Simulation summary

Within r²SCAN, scandium iridium hydride (ScIrH3) in P4/mbm is found to have a net spin moment of 0.00 μB/atom.

Mo6AlNiMg3N12 in P312 (double counting: fixed, bands: r2scan, kelvin: 600) was studied in r2SCAN+DMFT at 600 K with a fixed double counting, paramagnetic, where its DMFT gap in the paramagnetic phase equals 0.0 eV, its largest persistent on-site moment along one axis in the paramagnetic DMFT solution equals 1.47 Bohr magnetons and its largest instantaneous local magnetic moment along one axis from DMFT equals 1.63 Bohr magnetons.

La2ScNiPt2C4 in Pm was studied in r²SCAN, where its calculated density equals 8.56 g/cc, its decomposition energy (negative if stable) equals 195 meV per atom, its atomization energy per atom equals 6.31 eV per atom and its total DOS at the Fermi energy equals 0.46 per eV per atom.

Within PBEsol+DMFT at 600 K with a fixed double counting, TiVN2 in P4/mmm is found to have a smaller of the magnetic-ion shares of the valence and conduction band edge states in DMFT, taken as 0 when no gap exists or a wide band sets it of 0.00 %.